1. RuO4 adsorbed on amorphous SiO2 with 4.1 OH per nm², coverage 0.69 per nm², intact: r²SCAN+rVV10 (remark: one small patch, and a learned potential made the glass; the surface is metastable, as it has a lower form) surface distortion energy 0.02 eV, ΔE_def of the adsorbate 0.00 eV, interaction term of the adsorption energy, with adsorbate and surface in their deformed geometries -0.66 eV, nonlocal correlation contribution to the adsorption energy (dispersion) -0.32 eV, zero-point vibrational energy difference upon adsorption 0.02 eV, highest-frequency harmonic mode of the adsorbate 986 1/cm